Computed values

[LDA] Sc4SbTeS3 (space group Cm) (remark: doubtful: it includes the strain energy of another functional's geometry): mixing energy relative to Sc₄SbTe₄ and Sc₄SbS₄ in the C2/m structure = 3.811 meV atom⁻¹
[r2SCAN] In₂Zr₈C₃N₃ (space group P3̄m1), W-on-Zr substitution (next to 6 C), 1/24 substitution: unit cell dimension a = 3.309 angstrom, c lattice constant = 25.41 angstrom, mean distance between the dopant and its 6 nearest neighbours = 2.290 angstrom, volume change per atom = -1.188 %
[r2SCAN+D3(BJ)] AlRuBa₂O₆ (space group Fm3̄m) (remark: not the ground state): cell volume per atom = 12.2 A^3/atom
[PET-OMat-S (machine-learned potential)] La4CoTe2 (space group I4/mmm): ΔH_f = -0.85 eV per atom
[MACE-MPA-0+D3(BJ) (machine-learned potential)] Zn₃Hg₄MgS₈ (space group P3m1), neutral antisite Zn on the Hg sublattice (site 2 of 4), 48-atom supercell, referenced to the pure elements: energy of formation = -1.43 eV
[MS0] ScLa₂Ge₂, thin (100)-oriented layer, thickness t ≈ 8 Å (ordered-cell indices), Y substitution at the outermost La sites: density of states N(E) averaged over approximately E_F ± 0.2 eV = 1.096 states/eV per atom
[WC] (0001)-oriented Al₄Co₃ surface (space group R3̄m), 6.4-Å-thick slab (remark: doubtful: it includes the strain energy of another functional's geometry): surface formation energy = 1.85 J m-2
[r2SCAN] Bi₂AuSr, thin (100)-oriented layer, thickness t ≈ 7 Å (ordered-cell indices), Eu substitution at the outermost Sr sites: work function φ = 3.79 eV
[PBEsol] D03 CoFe₃: density of states N(E) averaged over approximately E_F ± 0.4 eV = 0.750 states/eV per atom, DOS spin polarization near E_F = 4.73 %, largest single-site spin moment (m_max) = 2.523 Bohr magnetons, MCA energy (positive for easy-axis anisotropy) = 0.000 meV atom⁻¹, MAE per unit volume (positive for easy-axis anisotropy) = 0.000 MJ/m³, orbital contribution to the magnetic moment of the most magnetic element = 0.048 Bohr magnetons
[RPA@PBEsol] Ti₃TaP₄ (space group C2) (remark: doubtful: it includes the strain energy of another functional's geometry): mixing energy relative to TiP and TaP in the I41md structure = 13.03 meV atom⁻¹
[PET-OMat-S (machine-learned potential)] Ga₂PtBa (space group R3̄m), Sr-on-Ba substitution, 1/8 substitution: substitution energy = -0.01 eV
[rVV10] ZnSnSSe (space group P3m1), two-dimensional (2D) nanosheet, 3-layer-thick film: cleavage energy E_cl = 0.37 J m-2